a free-standing (111) film of 6 cation layers cut from monoclinic (P21/c) ZrO2, bare, doped with 1 Ti for Zr per 49 Å² cell, dopants in the outermost cation layer / PBEsol on r2SCAN+rVV10 geometries (remark: the same calculation in r2SCAN+rVV10 missed its lab check) / dopant segregation energy from the center of the film (negative when segregation is favored): -0.333 eV per Ti